Compound  Symmetry  Functional  Electronic density of states N(E_F) with SO coupling [per eV per atom]
BiCuCa  P63/mmc  r2SCAN+rVV10  0.06